DFT results

Q: What does r²SCAN give for Sr₃Pb₂MgO₈ [Pm]?
A: The ΔHf is -2.17 eV atom⁻¹.

Q: What does r²SCAN give for K₃La(PO₄)₂ [P2₁/m]?
A: The ΔHf is -2.83 eV atom⁻¹.

Q: What does r²SCAN give for Au2ZnAl [P4mm]?
A: The ΔHf is -0.31 eV atom⁻¹.

Q: What does r²SCAN give for Mg₃BiSb [P3m1]?
A: The ΔHf is -0.40 eV atom⁻¹.

Q: What does r2SCANh give for CuSbSe [Pnma]?
A: The ΔHf is -0.21 eV atom⁻¹.

Q: What does r²SCAN give for CuCdVO₄ [Cmcm]?
A: The ΔHf is -1.80 eV atom⁻¹.

Q: What does r2SCAN+rVV10 give for Ga₂AsSe [P4/mmm]?
A: The ΔHf is -0.28 eV atom⁻¹.

Task: estimate the r²SCAN result for NiPtO₂ [R-3m].
Answer: ΔHf -0.92 eV atom⁻¹